DFT results

crystal  symmetry  method  result
CaZn  Pm-3m  hybrid DFT (HSE06)  elastic constant C44 30.64 GPa; Poisson's ratio (Hill average) 0.205; longitudinal speed of sound in a polycrystal 4.299 km/s; transverse speed of sound in a polycrystal 2.619 km/s; elastic Debye temperature 292.1 K
zinc-blende iron mononitride  -  DFT (PBEsol)  elastic constant C44 109.4 GPa; Poisson's ratio (Hill average) 0.381; longitudinal speed of sound in a polycrystal 8.009 km/s; transverse speed of sound in a polycrystal 3.506 km/s; elastic Debye temperature 563.0 K
MnCu4In3  P3m1  PET-OMat-S (machine-learned potential)  elastic constant C44 10.74 GPa; Poisson's ratio (Hill average) 0.408; longitudinal speed of sound in a polycrystal 3.362 km/s; transverse speed of sound in a polycrystal 1.327 km/s; elastic Debye temperature 173.1 K
Co6IrPt  P4/mmm  SevenNet-l3i5 (machine-learned potential)  elastic constant C44 161.6 GPa; Poisson's ratio (Hill average) 0.297; longitudinal speed of sound in a polycrystal 5.189 km/s; transverse speed of sound in a polycrystal 2.786 km/s; elastic Debye temperature 407.6 K
Ir2Cu3Al3  P3m1  PET-OMAD-S (machine-learned potential)  elastic constant C44 18.72 GPa; Poisson's ratio (Hill average) 0.411; longitudinal speed of sound in a polycrystal 4.398 km/s; transverse speed of sound in a polycrystal 1.705 km/s; elastic Debye temperature 238.1 K
CoZn2Ge  P63/mmc  MACE-MPA-0 (machine-learned potential)  elastic constant C44 56.53 GPa; Poisson's ratio (Hill average) 0.311; longitudinal speed of sound in a polycrystal 5.313 km/s; transverse speed of sound in a polycrystal 2.781 km/s; elastic Debye temperature 383.5 K
Ni9AuSn2  P4/mmm  MACE-MPA-0 (machine-learned potential)  elastic constant C44 100.3 GPa; Poisson's ratio (Hill average) 0.304; longitudinal speed of sound in a polycrystal 5.103 km/s; transverse speed of sound in a polycrystal 2.709 km/s; elastic Debye temperature 384.9 K
CaFeSb2O6  R3  MACE-MPA-0 (machine-learned potential)  elastic constant C44 43.47 GPa; Poisson's ratio (Hill average) 0.329; longitudinal speed of sound in a polycrystal 4.963 km/s; transverse speed of sound in a polycrystal 2.507 km/s; elastic Debye temperature 349.9 K
Na2LiMnH6  P-3m1  DFT (PBEsol)  elastic constant C44 4.89 GPa; largest spin moment on one atom 2.042 μB; Poisson's ratio (Hill average) 0.228; longitudinal speed of sound in a polycrystal 4.521 km/s; transverse speed of sound in a polycrystal 2.684 km/s; elastic Debye temperature 396.7 K
ZnAg3  Pm-3m  DFT (r2SCAN)  elastic constant C44 46.98 GPa; Poisson's ratio (Hill average) 0.371; longitudinal speed of sound in a polycrystal 3.836 km/s; transverse speed of sound in a polycrystal 1.736 km/s; elastic Debye temperature 228.7 K
ScTaCoZn  P4mm  MACE-MPA-0 (machine-learned potential)  elastic constant C44 45.05 GPa; Poisson's ratio (Hill average) 0.371; longitudinal speed of sound in a polycrystal 4.030 km/s; transverse speed of sound in a polycrystal 1.823 km/s; elastic Debye temperature 244.0 K
SiGe9  I-4m2  MACE-MPA-0 (machine-learned potential)  elastic constant C44 54.54 GPa; Poisson's ratio (Hill average) 0.258; Vickers hardness (empirical estimate) 6.536 GPa; longitudinal speed of sound in a polycrystal 5.196 km/s; transverse speed of sound in a polycrystal 2.966 km/s; elastic Debye temperature 345.0 K